Computed values

When the reaction C2H5S2* + H* → ethanedithiol at a full inhibitor layer of 1,2-ethanedithiol (bound by ethanedithiol + OH* → C2H5S2* + H2O; 3.3 per nm²) on amorphous HfO2 with 6.7×10¹⁴ OH/cm² (1.19 nm² surface unit cell) is calculated with transition-state theory on r2SCAN+rVV10 (remark: this method missed its lab check on layers' densities and losses; one patch of a glass that a learned potential made), the Arrhenius activation energy for the forward reaction (250 °C) is 0.72 eV, the log10(A/s⁻¹) for the forward reaction at 250 °C is 13.7, the log10 of the forward rate constant in s⁻¹ at 250 °C is 6.7, the lg(k_rev/s⁻¹), T = 250 °C is 11.6, the Arrhenius activation energy for product desorption into the gas phase at 250 °C is 1.08 eV and the log10 of the pre-exponential factor for product desorption in s⁻¹ at 250 °C is 17.1.
When tetrakis(dimethylamido)hafnium adsorbed on a full inhibitor layer of diethyl disulfide (bound by Et2S2 → 2 C2H5S*; 2.7 per nm²) on W (110), bare (supercell area 1.48 nm², p_gas = 10 Pa) is calculated with transition-state theory on optB88-vdW//r2SCAN+rVV10 (remark: not checked against measurements; with estimated vibrations), the log10 θeq of the intact molecule at 250 °C, neglecting reactions is -7.0.